Within HSE06 ΔSCF on r2SCAN+rVV10 geometries, a C atom (in C3H5O2; bonded to 2 O and C) of reacted EtCOOH (split into C3H5O2 (on Hf) and H (on O)) on OH-terminated m-HfO2(-111) (terminal OH: 2.3 nm⁻², bridging OH: 2.3 nm⁻²) (surface coverage 0.76 nm⁻²) (remark: its lab check passed, but had no case like this; other products may be lower; less sure, as electrons probably drifted into a level that the hole pulls down) is found to have a C 1s core ionization energy (relative to the vacuum level of the surface with no adsorbate, calibrated using one experimental peak) of 294.07 eV. Within RPBE//r2SCAN+rVV10, the etch step (*O)2SiF2 + CH2F2(g) → (*O)SiF3 + *OCH2F (CH2F2 breaking the Si-O back bond) on α-quartz SiO2(0001) with 9.7 geminal silanols per nm² (1.44 nm² cell) (remark: not checked against measurements) is found to have an initial-state adsorption energy Ead (negative for binding) of -0.01 eV, a reaction energy from separated reactants to product of 2.68 eV and a product energy relative to the separated reactants at the best site found of 1.58 eV. An O atom (bonded to 1 In and 3 Zn; 3.54 Å from the defect) at an O vacancy (charge +2; the missing O was bonded to 4 Zn; nearest metals Zn at 2.1 Å, Zn at 2.5 Å, Zn at 2.6 Å, Zn at 2.7 Å and Zn at 3.7 Å) in a-InZnO (In:Zn = 1:5) was studied in HSE06 on r2SCAN geometries (remark: such values missed their lab check; a learned potential made the glass; includes a lasting rearrangement of the glass), where its nuclear quadrupole coupling constant C_Q of ¹⁷O equals 3.54 MHz. Within transition-state theory on r2SCAN+rVV10 (no better than guessing on published processes), the initial uptake of tricarbonyl(cycloheptatriene)molybdenum after the inhibitor pyridine (100 Pa; a full layer wherever it stays) on bare Mo(110) vs. a-SiO2 (4.1 OH/nm²) (precursor pressure at the surface 10 Pa) (remark: this method missed its lab check on sticking probabilities; first steps on ideal surfaces, not a film's selectivity; one patch of a glass that a learned potential made; the slab has a lower form; this approach missed its lab check on selectivity; uptake on Mo(110) is rough; uptake on SiO2 may be too low) is found to have a log10 of the relative uptake rate on Mo(110) versus SiO2 at 150 °C of -29.3.